USn (No. 141) was studied in hybrid DFT (HSE06) (remark: doubtful: it relaxed to a cell whose proportions differ from the given one's by over 8%), where its formation energy equals -0.52 eV per atom.